Relaxed structures from a DFT study of these cases:
- a 2-atom Sb cluster on bare rutile TiO2(110)
- a single Sb adatom on bare rutile TiO2(110)
- a 3-atom Sb cluster on bare rutile TiO2(110)
- a 4-atom Sb cluster on bare rutile TiO2(110)
- a 5-atom Sb cluster on bare rutile TiO2(110)
- a 6-atom Sb cluster on bare rutile TiO2(110)

They can include metastable forms and reference structures, such as a clean host or a free molecule. Learned potentials proposed many of the starting structures, and made any amorphous part.

A slab (H12O78Sb4Ti36), relaxed in rev-vdW-DF2 with the first 54 atoms held:
130
Lattice="10.9719 0 0 3.3121 10.4601 0 0 0 28.6" pbc="T T F"
H 0.693 0.504 2
H 3.074 2.247 2
H 5.455 3.991 2
H 7.836 5.734 2
H 10.216 7.477 2
H 12.597 9.221 2
H 6.2 1.511 2.433
O 2.484 1.582 2.391
O 4.865 3.325 2.391
H 8.581 3.255 2.433
H 10.962 4.998 2.433
O 7.245 5.068 2.391
H 2.371 6.741 2.433
O 9.626 6.812 2.391
H 4.751 8.485 2.433
O 12.007 8.555 2.391
H 7.132 10.228 2.433
O 3.415 10.298 2.391
O 6.676 0.872 3.001
O 9.057 2.615 3.001
O 11.438 4.358 3.001
O 2.846 6.102 3.001
O 5.227 7.845 3.001
O 7.608 9.588 3.001
Ti 0 0 4.27
Ti 5.486 0 4.27
O 9.032 0.152 4.27
O 4.321 1.591 4.27
Ti 2.381 1.743 4.27
Ti 7.867 1.743 4.27
O 11.413 1.895 4.27
O 6.701 3.335 4.27
Ti 4.761 3.487 4.27
Ti 10.247 3.487 4.27
O 2.821 3.639 4.27
O 9.082 5.078 4.27
Ti 1.656 5.23 4.27
Ti 7.142 5.23 4.27
O 5.202 5.382 4.27
O 11.463 6.822 4.27
Ti 4.037 6.973 4.27
Ti 9.523 6.973 4.27
O 7.583 7.125 4.27
O 2.871 8.565 4.27
Ti 6.417 8.717 4.27
Ti 11.903 8.717 4.27
O 9.964 8.869 4.27
O 5.252 10.308 4.27
O 6.676 0.872 5.538
O 9.057 2.615 5.538
O 11.438 4.358 5.538
O 2.846 6.102 5.538
O 5.227 7.845 5.538
O 7.608 9.588 5.538
O 2.399 1.729 6.324
O 4.783 3.475 6.325
O 7.162 5.217 6.325
O 9.546 6.962 6.324
O 11.931 8.708 6.329
O 3.329 10.444 6.329
Ti 1.208 0.847 7.494
Ti 3.593 2.594 7.484
Ti 5.979 4.34 7.492
Ti 8.364 6.087 7.485
Ti 10.749 7.834 7.492
Ti 13.122 9.571 7.517
O 8.643 0.695 7.585
O 4.739 1.029 7.588
O 11.023 2.438 7.577
O 7.12 2.774 7.589
O 2.432 4.179 7.574
O 9.502 4.517 7.589
O 4.814 5.922 7.575
O 11.883 6.258 7.593
O 7.196 7.667 7.573
O 3.292 8.001 7.603
O 9.574 9.411 7.575
O 5.673 9.745 7.593
Ti 6.696 0.854 7.718
Ti 9.079 2.598 7.721
Ti 11.459 4.341 7.724
Ti 2.868 6.081 7.723
Ti 5.25 7.825 7.722
Ti 7.629 9.57 7.72
O 0.022 0.002 8.888
O 2.397 1.743 8.879
O 4.775 3.481 8.884
O 7.157 5.224 8.885
O 9.534 6.966 8.88
O 11.906 8.707 8.887
O 6.686 0.861 9.572
O 9.075 2.609 9.574
O 11.458 4.339 9.579
O 2.872 6.065 9.575
O 5.264 7.814 9.573
O 7.632 9.569 9.575
Ti 2.397 1.732 10.677
Ti 4.778 3.474 10.684
Ti 7.164 5.216 10.684
Ti 9.541 6.962 10.679
Ti 11.926 8.702 10.708
Ti 3.33 10.44 10.712
O 2.871 8.574 10.938
O 9.076 0.108 10.972
O 4.315 1.619 11.021
O 11.468 1.85 11.021
O 6.692 3.36 11.022
O 2.873 3.59 11.035
O 9.07 5.1 11.022
O 5.252 5.329 11.037
O 11.447 6.837 11.008
O 7.628 7.07 11.034
O 10 8.812 11.015
O 5.261 10.337 10.993
Ti 7.884 1.736 11.059
Ti 10.269 3.474 11.076
Ti 1.677 5.216 11.077
Ti 4.063 6.953 11.065
Ti 6.442 8.702 11.07
Ti 8.816 10.449 11.069
O 6.708 0.849 12.146
O 5.229 7.854 12.149
O 9.078 2.589 12.151
O 11.455 4.347 12.156
O 2.856 6.111 12.151
O 7.626 9.578 12.151
Sb 11.955 8.968 14.101
Sb 3.51 10.342 14.095
Sb 8.96 0.924 15.518
Sb 13.594 8.961 16.397

A slab (H12O78Sb5Ti36, net moment 1 μB), relaxed in r2SCAN+rVV10 with the first 54 atoms held:
131
Lattice="10.9719 0 0 3.3121 10.4601 0 0 0 28.6" pbc="T T F"
H 0.693 0.504 2
H 3.074 2.247 2
H 5.455 3.991 2
H 7.836 5.734 2
H 10.216 7.477 2
H 12.597 9.221 2
H 6.2 1.511 2.433
O 2.484 1.582 2.391
O 4.865 3.325 2.391
H 8.581 3.255 2.433
H 10.962 4.998 2.433
O 7.245 5.068 2.391
H 2.371 6.741 2.433
O 9.626 6.812 2.391
H 4.751 8.485 2.433
O 12.007 8.555 2.391
H 7.132 10.228 2.433
O 3.415 10.298 2.391
O 6.676 0.872 3.001
O 9.057 2.615 3.001
O 11.438 4.358 3.001
O 2.846 6.102 3.001
O 5.227 7.845 3.001
O 7.608 9.588 3.001
Ti 0 0 4.27
Ti 5.486 0 4.27
O 9.032 0.152 4.27
O 4.321 1.591 4.27
Ti 2.381 1.743 4.27
Ti 7.867 1.743 4.27
O 11.413 1.895 4.27
O 6.701 3.335 4.27
Ti 4.761 3.487 4.27
Ti 10.247 3.487 4.27
O 2.821 3.639 4.27
O 9.082 5.078 4.27
Ti 1.656 5.23 4.27
Ti 7.142 5.23 4.27
O 5.202 5.382 4.27
O 11.463 6.822 4.27
Ti 4.037 6.973 4.27
Ti 9.523 6.973 4.27
O 7.583 7.125 4.27
O 2.871 8.565 4.27
Ti 6.417 8.717 4.27
Ti 11.903 8.717 4.27
O 9.964 8.869 4.27
O 5.252 10.308 4.27
O 6.676 0.872 5.538
O 9.057 2.615 5.538
O 11.438 4.358 5.538
O 2.846 6.102 5.538
O 5.227 7.845 5.538
O 7.608 9.588 5.538
O 2.402 1.728 6.302
O 4.784 3.471 6.297
O 7.179 5.23 6.304
O 9.544 6.969 6.316
O 11.908 8.701 6.318
O 3.322 10.441 6.304
Ti 6.003 4.35 7.432
Ti 1.206 0.84 7.453
O 11.023 2.45 7.54
Ti 3.581 2.623 7.46
O 2.43 4.184 7.527
O 4.801 5.928 7.538
Ti 8.379 6.129 7.521
Ti 10.71 7.816 7.539
Ti 13.077 9.567 7.468
O 8.639 0.704 7.559
O 4.743 1.026 7.564
Ti 9.075 2.596 7.631
O 7.131 2.772 7.556
Ti 11.437 4.344 7.57
O 9.517 4.508 7.564
Ti 2.868 6.102 7.568
O 11.89 6.249 7.553
O 7.182 7.676 7.562
Ti 5.248 7.829 7.625
O 3.288 7.988 7.559
O 9.563 9.427 7.573
O 5.668 9.738 7.555
Ti 6.68 0.861 7.654
Ti 7.623 9.591 7.653
O 0.022 0.001 8.843
O 2.393 1.74 8.841
O 4.777 3.483 8.837
O 7.145 5.208 8.835
O 9.541 6.959 8.871
O 11.924 8.71 8.87
O 6.689 0.888 9.544
O 9.089 2.607 9.538
O 11.483 4.347 9.534
O 2.853 6.064 9.529
O 5.231 7.827 9.529
O 7.597 9.597 9.543
Ti 2.383 1.746 10.627
Ti 4.775 3.493 10.62
Ti 7.164 5.22 10.622
Ti 3.332 10.446 10.63
Ti 1.667 5.224 10.721
Ti 11.921 8.723 10.691
Ti 9.537 6.981 10.808
O 9.086 0.127 10.934
Ti 10.179 3.417 10.932
O 9.057 5.071 10.908
O 11.473 6.842 10.946
Ti 4.136 7.021 10.915
O 7.58 7.073 10.896
O 2.888 8.589 10.899
O 10.006 8.844 10.914
Ti 5.473 0.018 10.962
O 4.3 1.629 10.977
Ti 7.843 1.712 10.998
O 11.46 1.862 10.961
O 6.677 3.356 10.969
O 2.854 3.606 10.956
O 5.234 5.334 10.951
Ti 6.462 8.733 10.994
O 5.247 10.347 10.969
O 6.69 0.839 12.082
O 9.075 2.615 12.079
O 11.455 4.377 12.093
O 2.857 6.092 12.079
O 5.226 7.836 12.071
O 7.648 9.562 12.079
Sb 9.149 6.697 13.832
Sb 11.201 4.804 14.066
Sb 2.684 6.331 14.084
Sb 12.932 9.045 14.116
Sb 10.269 9.146 14.318

A slab (H12O78Sb5Ti36), relaxed in r2SCAN+rVV10 with the first 54 atoms held:
131
Lattice="10.9719 0 0 3.3121 10.4601 0 0 0 28.6" pbc="T T F"
H 0.693 0.504 2
H 3.074 2.247 2
H 5.455 3.991 2
H 7.836 5.734 2
H 10.216 7.477 2
H 12.597 9.221 2
H 6.2 1.511 2.433
O 2.484 1.582 2.391
O 4.865 3.325 2.391
H 8.581 3.255 2.433
H 10.962 4.998 2.433
O 7.245 5.068 2.391
H 2.371 6.741 2.433
O 9.626 6.812 2.391
H 4.751 8.485 2.433
O 12.007 8.555 2.391
H 7.132 10.228 2.433
O 3.415 10.298 2.391
O 6.676 0.872 3.001
O 9.057 2.615 3.001
O 11.438 4.358 3.001
O 2.846 6.102 3.001
O 5.227 7.845 3.001
O 7.608 9.588 3.001
Ti 0 0 4.27
Ti 5.486 0 4.27
O 9.032 0.152 4.27
O 4.321 1.591 4.27
Ti 2.381 1.743 4.27
Ti 7.867 1.743 4.27
O 11.413 1.895 4.27
O 6.701 3.335 4.27
Ti 4.761 3.487 4.27
Ti 10.247 3.487 4.27
O 2.821 3.639 4.27
O 9.082 5.078 4.27
Ti 1.656 5.23 4.27
Ti 7.142 5.23 4.27
O 5.202 5.382 4.27
O 11.463 6.822 4.27
Ti 4.037 6.973 4.27
Ti 9.523 6.973 4.27
O 7.583 7.125 4.27
O 2.871 8.565 4.27
Ti 6.417 8.717 4.27
Ti 11.903 8.717 4.27
O 9.964 8.869 4.27
O 5.252 10.308 4.27
O 6.676 0.872 5.538
O 9.057 2.615 5.538
O 11.438 4.358 5.538
O 2.846 6.102 5.538
O 5.227 7.845 5.538
O 7.608 9.588 5.538
O 2.405 1.742 6.305
O 4.787 3.491 6.316
O 7.153 5.222 6.316
O 9.524 6.953 6.305
O 11.923 8.706 6.298
O 3.332 10.45 6.304
Ti 10.709 7.81 7.428
O 8.642 0.696 7.53
Ti 1.225 0.866 7.456
O 11.014 2.438 7.541
Ti 3.615 2.637 7.46
Ti 5.998 4.375 7.546
Ti 8.302 6.07 7.531
O 9.574 9.419 7.538
Ti 13.107 9.578 7.461
Ti 6.683 0.861 7.564
O 4.747 1.035 7.555
Ti 9.076 2.608 7.566
O 7.123 2.767 7.553
O 2.425 4.186 7.558
Ti 11.45 4.35 7.621
O 9.499 4.506 7.56
O 4.803 5.936 7.572
Ti 2.859 6.095 7.647
O 11.874 6.255 7.551
O 7.189 7.679 7.562
Ti 5.233 7.84 7.647
O 3.286 8.007 7.557
Ti 7.622 9.576 7.613
O 5.674 9.755 7.551
O 2.382 1.734 8.846
O 9.555 6.973 8.837
O 11.915 8.711 8.839
O 3.324 10.457 8.844
O 4.772 3.477 8.867
O 7.161 5.221 8.867
O 6.716 0.864 9.525
O 9.063 2.58 9.533
O 11.44 4.337 9.536
O 2.834 6.107 9.54
O 5.226 7.871 9.539
O 7.63 9.593 9.525
Ti 0.004 0.01 10.629
Ti 2.389 1.74 10.631
Ti 9.536 6.962 10.622
Ti 11.906 8.715 10.62
Ti 7.878 1.743 10.72
Ti 4.765 3.471 10.68
Ti 7.132 5.242 10.838
O 9.061 0.124 10.947
O 4.303 1.599 10.903
O 6.685 3.342 10.938
Ti 10.341 3.548 10.927
O 2.841 3.593 10.934
O 9.101 5.114 10.92
O 5.22 5.344 10.916
O 7.64 7.124 10.892
Ti 8.732 10.387 10.904
O 11.437 1.855 10.961
Ti 1.701 5.254 10.994
O 11.457 6.862 10.971
Ti 4.034 7 10.956
O 2.849 8.61 10.982
Ti 6.392 8.7 10.991
O 10.007 8.835 10.951
O 5.226 10.34 10.973
O 6.692 0.869 12.075
O 9.035 2.615 12.094
O 11.443 4.351 12.077
O 2.882 6.09 12.079
O 5.25 7.809 12.075
O 7.627 9.599 12.066
Sb 7.458 5.503 13.817
Sb 6.526 1.082 14.081
Sb 4.124 2.549 14.146
Sb 8.693 2.997 14.062
Sb 4.779 5.13 14.313

A slab (H12O78Sb5Ti36), relaxed in r2SCAN+rVV10 with the first 54 atoms held:
131
Lattice="10.9719 0 0 3.3121 10.4601 0 0 0 28.6" pbc="T T F"
H 0.693 0.504 2
H 3.074 2.247 2
H 5.455 3.991 2
H 7.836 5.734 2
H 10.216 7.477 2
H 12.597 9.221 2
H 6.2 1.511 2.433
O 2.484 1.582 2.391
O 4.865 3.325 2.391
H 8.581 3.255 2.433
H 10.962 4.998 2.433
O 7.245 5.068 2.391
H 2.371 6.741 2.433
O 9.626 6.812 2.391
H 4.751 8.485 2.433
O 12.007 8.555 2.391
H 7.132 10.228 2.433
O 3.415 10.298 2.391
O 6.676 0.872 3.001
O 9.057 2.615 3.001
O 11.438 4.358 3.001
O 2.846 6.102 3.001
O 5.227 7.845 3.001
O 7.608 9.588 3.001
Ti 0 0 4.27
Ti 5.486 0 4.27
O 9.032 0.152 4.27
O 4.321 1.591 4.27
Ti 2.381 1.743 4.27
Ti 7.867 1.743 4.27
O 11.413 1.895 4.27
O 6.701 3.335 4.27
Ti 4.761 3.487 4.27
Ti 10.247 3.487 4.27
O 2.821 3.639 4.27
O 9.082 5.078 4.27
Ti 1.656 5.23 4.27
Ti 7.142 5.23 4.27
O 5.202 5.382 4.27
O 11.463 6.822 4.27
Ti 4.037 6.973 4.27
Ti 9.523 6.973 4.27
O 7.583 7.125 4.27
O 2.871 8.565 4.27
Ti 6.417 8.717 4.27
Ti 11.903 8.717 4.27
O 9.964 8.869 4.27
O 5.252 10.308 4.27
O 6.676 0.872 5.538
O 9.057 2.615 5.538
O 11.438 4.358 5.538
O 2.846 6.102 5.538
O 5.227 7.845 5.538
O 7.608 9.588 5.538
O 2.398 1.736 6.305
O 4.78 3.478 6.305
O 7.163 5.218 6.307
O 9.544 6.958 6.308
O 11.923 8.703 6.306
O 3.329 10.45 6.305
O 8.637 0.691 7.547
Ti 1.203 0.868 7.463
Ti 3.586 2.614 7.463
Ti 5.968 4.358 7.465
Ti 8.35 6.098 7.471
O 7.192 7.666 7.546
Ti 10.726 7.84 7.47
O 9.576 9.412 7.546
Ti 13.106 9.583 7.464
Ti 6.689 0.87 7.594
O 4.74 1.035 7.554
O 11.021 2.436 7.555
O 7.116 2.771 7.562
O 2.434 4.184 7.556
O 9.499 4.515 7.576
O 4.815 5.929 7.551
O 11.883 6.261 7.575
Ti 5.236 7.839 7.605
O 3.294 8.007 7.566
O 5.666 9.748 7.554
Ti 9.07 2.607 7.666
Ti 11.45 4.352 7.658
Ti 2.857 6.094 7.669
Ti 7.619 9.582 7.652
O 2.396 1.736 8.849
O 4.774 3.484 8.853
O 7.151 5.219 8.851
O 9.536 6.97 8.854
O 11.924 8.712 8.851
O 3.324 10.457 8.852
O 6.684 0.857 9.527
O 9.067 2.582 9.544
O 11.464 4.334 9.54
O 2.878 6.092 9.548
O 5.256 7.842 9.531
O 7.618 9.583 9.523
Ti 2.405 1.725 10.634
Ti 4.774 3.484 10.639
Ti 7.163 5.214 10.638
Ti 9.533 6.968 10.648
Ti 11.929 8.698 10.638
Ti 3.323 10.452 10.637
Ti 5.569 0.041 10.868
O 9.069 5.098 10.939
O 7.623 7.079 10.948
Ti 6.365 8.66 10.891
O 10.007 8.828 10.941
O 9.079 0.101 10.984
O 4.311 1.613 10.959
Ti 7.906 1.748 11.015
O 11.463 1.841 10.982
O 6.686 3.359 10.977
Ti 10.281 3.464 10.978
O 2.866 3.582 10.987
Ti 1.663 5.209 11.002
O 5.245 5.332 10.98
Ti 4.024 6.938 11.007
O 11.455 6.85 10.955
O 2.866 8.593 10.97
O 5.245 10.333 10.967
O 6.675 0.836 12.062
O 9.074 2.619 12.085
O 11.436 4.357 12.082
O 2.854 6.091 12.09
O 5.263 7.84 12.068
O 7.635 9.565 12.087
Sb 7.892 9.46 14.113
Sb 9.199 5.487 14.174
Sb 10.375 8.105 14.247
Sb 6.769 6.928 14.744
Sb 9.022 7.013 16.545

A slab (H12O78Sb5Ti36), relaxed in PBEsol with the first 54 atoms held:
131
Lattice="10.9719 0 0 3.3121 10.4601 0 0 0 28.6" pbc="T T F"
H 0.693 0.504 2
H 3.074 2.247 2
H 5.455 3.991 2
H 7.836 5.734 2
H 10.216 7.477 2
H 12.597 9.221 2
H 6.2 1.511 2.433
O 2.484 1.582 2.391
O 4.865 3.325 2.391
H 8.581 3.255 2.433
H 10.962 4.998 2.433
O 7.245 5.068 2.391
H 2.371 6.741 2.433
O 9.626 6.812 2.391
H 4.751 8.485 2.433
O 12.007 8.555 2.391
H 7.132 10.228 2.433
O 3.415 10.298 2.391
O 6.676 0.872 3.001
O 9.057 2.615 3.001
O 11.438 4.358 3.001
O 2.846 6.102 3.001
O 5.227 7.845 3.001
O 7.608 9.588 3.001
Ti 0 0 4.27
Ti 5.486 0 4.27
O 9.032 0.152 4.27
O 4.321 1.591 4.27
Ti 2.381 1.743 4.27
Ti 7.867 1.743 4.27
O 11.413 1.895 4.27
O 6.701 3.335 4.27
Ti 4.761 3.487 4.27
Ti 10.247 3.487 4.27
O 2.821 3.639 4.27
O 9.082 5.078 4.27
Ti 1.656 5.23 4.27
Ti 7.142 5.23 4.27
O 5.202 5.382 4.27
O 11.463 6.822 4.27
Ti 4.037 6.973 4.27
Ti 9.523 6.973 4.27
O 7.583 7.125 4.27
O 2.871 8.565 4.27
Ti 6.417 8.717 4.27
Ti 11.903 8.717 4.27
O 9.964 8.869 4.27
O 5.252 10.308 4.27
O 6.676 0.872 5.538
O 9.057 2.615 5.538
O 11.438 4.358 5.538
O 2.846 6.102 5.538
O 5.227 7.845 5.538
O 7.608 9.588 5.538
O 2.412 1.741 6.311
O 4.79 3.489 6.324
O 7.152 5.218 6.321
O 9.524 6.949 6.309
O 11.926 8.701 6.303
O 3.336 10.446 6.308
Ti 10.709 7.81 7.429
O 8.644 0.693 7.529
Ti 1.229 0.868 7.454
O 11.015 2.434 7.539
Ti 3.62 2.64 7.47
Ti 8.302 6.069 7.527
O 9.577 9.417 7.537
Ti 13.104 9.584 7.461
Ti 6.68 0.859 7.566
O 4.751 1.032 7.557
Ti 9.079 2.611 7.563
O 7.125 2.765 7.554
O 2.428 4.184 7.558
Ti 5.998 4.369 7.55
Ti 11.455 4.351 7.623
O 9.501 4.503 7.561
O 4.805 5.934 7.572
Ti 2.862 6.097 7.645
O 11.876 6.252 7.551
O 7.19 7.677 7.562
Ti 5.231 7.838 7.641
O 3.288 8.003 7.558
Ti 7.621 9.574 7.617
O 5.678 9.752 7.553
O 2.383 1.732 8.848
O 9.555 6.97 8.838
O 11.918 8.708 8.839
O 3.327 10.454 8.843
O 4.775 3.473 8.878
O 7.164 5.22 8.87
O 6.719 0.864 9.526
O 9.062 2.578 9.53
O 11.444 4.334 9.532
O 2.833 6.103 9.54
O 5.229 7.868 9.536
O 7.636 9.59 9.526
Ti 0.006 0.01 10.626
Ti 2.39 1.734 10.633
Ti 9.537 6.957 10.623
Ti 11.906 8.712 10.619
Ti 7.884 1.735 10.719
Ti 4.766 3.463 10.703
Ti 7.127 5.235 10.823
O 9.065 0.119 10.949
O 4.301 1.592 10.917
Ti 10.34 3.549 10.923
O 2.839 3.586 10.949
O 9.102 5.112 10.923
O 5.223 5.341 10.922
O 7.644 7.122 10.903
Ti 8.736 10.381 10.914
O 11.44 1.851 10.963
O 6.689 3.344 10.952
Ti 1.706 5.252 10.99
O 11.461 6.861 10.977
Ti 4.03 7.006 10.95
O 2.85 8.608 10.989
Ti 6.394 8.694 10.983
O 10.01 8.831 10.954
O 5.226 10.336 10.979
O 6.699 0.864 12.076
O 9.044 2.611 12.088
O 11.438 4.358 12.068
O 2.891 6.084 12.079
O 5.25 7.806 12.07
O 7.625 9.589 12.066
Sb 7.507 5.55 13.798
Sb 6.509 1.149 14.084
Sb 4.147 2.647 14.074
Sb 8.689 3.031 14.055
Sb 4.828 5.227 14.251

A slab (H12O78Sb5Ti36), relaxed in rev-vdW-DF2 with the first 54 atoms held:
131
Lattice="10.9719 0 0 3.3121 10.4601 0 0 0 28.6" pbc="T T F"
H 0.693 0.504 2
H 3.074 2.247 2
H 5.455 3.991 2
H 7.836 5.734 2
H 10.216 7.477 2
H 12.597 9.221 2
H 6.2 1.511 2.433
O 2.484 1.582 2.391
O 4.865 3.325 2.391
H 8.581 3.255 2.433
H 10.962 4.998 2.433
O 7.245 5.068 2.391
H 2.371 6.741 2.433
O 9.626 6.812 2.391
H 4.751 8.485 2.433
O 12.007 8.555 2.391
H 7.132 10.228 2.433
O 3.415 10.298 2.391
O 6.676 0.872 3.001
O 9.057 2.615 3.001
O 11.438 4.358 3.001
O 2.846 6.102 3.001
O 5.227 7.845 3.001
O 7.608 9.588 3.001
Ti 0 0 4.27
Ti 5.486 0 4.27
O 9.032 0.152 4.27
O 4.321 1.591 4.27
Ti 2.381 1.743 4.27
Ti 7.867 1.743 4.27
O 11.413 1.895 4.27
O 6.701 3.335 4.27
Ti 4.761 3.487 4.27
Ti 10.247 3.487 4.27
O 2.821 3.639 4.27
O 9.082 5.078 4.27
Ti 1.656 5.23 4.27
Ti 7.142 5.23 4.27
O 5.202 5.382 4.27
O 11.463 6.822 4.27
Ti 4.037 6.973 4.27
Ti 9.523 6.973 4.27
O 7.583 7.125 4.27
O 2.871 8.565 4.27
Ti 6.417 8.717 4.27
Ti 11.903 8.717 4.27
O 9.964 8.869 4.27
O 5.252 10.308 4.27
O 6.676 0.872 5.538
O 9.057 2.615 5.538
O 11.438 4.358 5.538
O 2.846 6.102 5.538
O 5.227 7.845 5.538
O 7.608 9.588 5.538
O 2.405 1.737 6.32
O 4.789 3.49 6.329
O 7.157 5.222 6.328
O 9.526 6.95 6.321
O 11.927 8.702 6.314
O 3.336 10.447 6.321
Ti 10.711 7.808 7.449
Ti 1.226 0.865 7.482
Ti 3.619 2.632 7.475
Ti 13.11 9.575 7.485
O 8.644 0.693 7.551
Ti 6.685 0.858 7.587
O 4.749 1.034 7.575
O 11.017 2.434 7.565
Ti 9.079 2.607 7.587
O 7.124 2.766 7.574
O 2.427 4.182 7.584
Ti 6.005 4.375 7.563
O 9.501 4.504 7.584
O 4.805 5.933 7.594
Ti 8.306 6.065 7.557
O 11.877 6.253 7.579
O 7.192 7.677 7.587
O 3.288 8.004 7.585
O 9.577 9.416 7.56
Ti 7.622 9.573 7.65
O 5.675 9.752 7.578
Ti 11.455 4.349 7.666
Ti 2.862 6.092 7.684
Ti 5.236 7.837 7.682
O 2.387 1.733 8.885
O 4.774 3.473 8.895
O 7.162 5.219 8.901
O 9.557 6.968 8.875
O 11.917 8.71 8.877
O 3.325 10.455 8.883
O 6.716 0.861 9.562
O 9.066 2.579 9.572
O 11.436 4.334 9.582
O 2.836 6.102 9.585
O 5.231 7.866 9.583
O 7.634 9.595 9.566
Ti 0.007 0.007 10.676
Ti 2.392 1.739 10.678
Ti 4.77 3.466 10.706
Ti 9.541 6.96 10.666
Ti 11.912 8.711 10.665
Ti 7.883 1.74 10.767
Ti 7.133 5.239 10.883
O 9.065 0.12 11.007
O 4.306 1.6 10.978
O 11.439 1.852 11.023
O 6.686 3.338 10.989
Ti 10.337 3.542 10.997
O 2.845 3.591 10.999
O 9.099 5.112 10.999
O 5.217 5.339 10.969
O 11.463 6.856 11.031
Ti 4.041 6.996 11.015
O 7.645 7.125 10.954
O 2.856 8.604 11.041
Ti 6.397 8.7 11.049
O 10.011 8.831 11.009
O 5.231 10.336 11.031
Ti 8.742 10.389 10.961
Ti 1.705 5.251 11.055
O 6.697 0.865 12.133
O 5.257 7.805 12.144
O 7.634 9.595 12.133
O 9.033 2.611 12.16
O 11.449 4.346 12.15
O 2.891 6.083 12.154
Sb 7.318 5.481 13.883
Sb 6.554 1.002 14.173
Sb 8.668 3.011 14.152
Sb 4.077 2.375 14.325
Sb 4.625 5.008 14.42

A slab (H12O78Sb5Ti36), relaxed in PBEsol with the first 54 atoms held:
131
Lattice="10.9719 0 0 3.3121 10.4601 0 0 0 28.6" pbc="T T F"
H 0.693 0.504 2
H 3.074 2.247 2
H 5.455 3.991 2
H 7.836 5.734 2
H 10.216 7.477 2
H 12.597 9.221 2
H 6.2 1.511 2.433
O 2.484 1.582 2.391
O 4.865 3.325 2.391
H 8.581 3.255 2.433
H 10.962 4.998 2.433
O 7.245 5.068 2.391
H 2.371 6.741 2.433
O 9.626 6.812 2.391
H 4.751 8.485 2.433
O 12.007 8.555 2.391
H 7.132 10.228 2.433
O 3.415 10.298 2.391
O 6.676 0.872 3.001
O 9.057 2.615 3.001
O 11.438 4.358 3.001
O 2.846 6.102 3.001
O 5.227 7.845 3.001
O 7.608 9.588 3.001
Ti 0 0 4.27
Ti 5.486 0 4.27
O 9.032 0.152 4.27
O 4.321 1.591 4.27
Ti 2.381 1.743 4.27
Ti 7.867 1.743 4.27
O 11.413 1.895 4.27
O 6.701 3.335 4.27
Ti 4.761 3.487 4.27
Ti 10.247 3.487 4.27
O 2.821 3.639 4.27
O 9.082 5.078 4.27
Ti 1.656 5.23 4.27
Ti 7.142 5.23 4.27
O 5.202 5.382 4.27
O 11.463 6.822 4.27
Ti 4.037 6.973 4.27
Ti 9.523 6.973 4.27
O 7.583 7.125 4.27
O 2.871 8.565 4.27
Ti 6.417 8.717 4.27
Ti 11.903 8.717 4.27
O 9.964 8.869 4.27
O 5.252 10.308 4.27
O 6.676 0.872 5.538
O 9.057 2.615 5.538
O 11.438 4.358 5.538
O 2.846 6.102 5.538
O 5.227 7.845 5.538
O 7.608 9.588 5.538
O 2.398 1.735 6.312
O 4.781 3.478 6.312
O 7.167 5.217 6.315
O 9.546 6.956 6.316
O 11.924 8.699 6.314
O 3.329 10.448 6.312
Ti 1.22 0.846 7.466
Ti 3.603 2.591 7.467
Ti 5.986 4.335 7.467
Ti 8.369 6.076 7.478
O 7.194 7.663 7.55
Ti 10.743 7.816 7.476
O 9.579 9.409 7.549
Ti 13.123 9.56 7.468
O 8.638 0.688 7.55
Ti 6.701 0.851 7.596
O 4.741 1.032 7.554
O 11.022 2.433 7.557
O 7.117 2.768 7.562
O 2.436 4.18 7.558
O 9.5 4.512 7.575
O 4.818 5.926 7.554
O 11.885 6.258 7.575
Ti 5.25 7.821 7.608
O 3.296 8.004 7.565
O 5.668 9.746 7.552
Ti 9.083 2.59 7.667
Ti 11.463 4.334 7.66
Ti 2.87 6.077 7.67
Ti 7.631 9.564 7.658
O 2.397 1.734 8.852
O 4.775 3.483 8.854
O 7.154 5.215 8.855
O 9.54 6.966 8.863
O 11.925 8.71 8.855
O 3.325 10.454 8.855
O 6.682 0.851 9.528
O 9.067 2.581 9.545
O 11.463 4.332 9.541
O 2.879 6.09 9.549
O 5.257 7.846 9.533
O 7.62 9.579 9.528
Ti 2.407 1.721 10.637
Ti 4.774 3.482 10.64
Ti 7.163 5.212 10.643
Ti 11.932 8.696 10.643
Ti 3.325 10.45 10.641
Ti 9.534 6.968 10.661
Ti 5.572 0.041 10.873
O 7.624 7.077 10.948
Ti 6.365 8.66 10.897
O 9.082 0.099 10.99
O 4.311 1.613 10.967
Ti 7.908 1.748 11.011
O 11.465 1.838 10.992
O 6.686 3.357 10.98
Ti 10.284 3.463 10.978
O 2.868 3.578 10.994
O 9.069 5.096 10.96
Ti 1.665 5.207 11
O 5.247 5.327 10.986
O 11.459 6.849 10.965
Ti 4.028 6.937 11.004
O 2.869 8.592 10.981
O 10.013 8.826 10.959
O 5.244 10.332 10.984
O 6.679 0.839 12.063
O 9.075 2.617 12.083
O 11.437 4.356 12.082
O 2.858 6.086 12.085
O 5.268 7.827 12.071
O 7.632 9.568 12.087
Sb 9.212 5.456 14.149
Sb 7.918 9.428 14.123
Sb 10.389 8.064 14.226
Sb 6.785 6.898 14.712
Sb 9.025 6.991 16.518
